According to r²SCAN+U+rVV10, HgVSbCl₆ (P312) has a V_zz(V) of 7.02 ×10²¹ V/m², an EFG asymmetry (V) of 0.00, a magnitude of C_Q(V) of 8.83 MHz, a highest NQR transition frequency for V of 1.89 MHz, a V_zz(Sb) of 2.28 ×10²¹ V/m² and an EFG asymmetry (Sb) of 0.00.

At the r2SCAN level, Ti₉Ta₄Al₁₁ (Cmmm) shows a volume per atom of 16 Å3/atom.

At the r2SCAN level, V₄Rh₅Cu (P4/mmm) shows a vanadium 3d occupation number per atom of 3.8, a V 3d-band center vs. E_F (occupied states) of -2.14 eV, a rhodium 4d occupation number per atom of 8.3, a Rh 4d-band center vs. E_F (occupied states) of -3.14 eV, a copper 3d occupation number per atom of 9.7 and a Cu 3d-band center vs. E_F (occupied states) of -2.48 eV.

According to r2SCAN, SrRhGa₆ (P4/mmm) has a real permittivity ε′ at 633 nm of -9.2 and an Im(ε) at 633 nm of 20.